Computed values

formula & symmetry & theory & mean separation ⟨d⟩ between tin and its 12 closest neighbors [Å] & mean separation ⟨d⟩ between silicon and its 12 closest neighbors [Å] \\
\hline
Ni10 Si1 Sn1 & C2/m & DFT-r2SCAN & 2.554 & 2.492 \\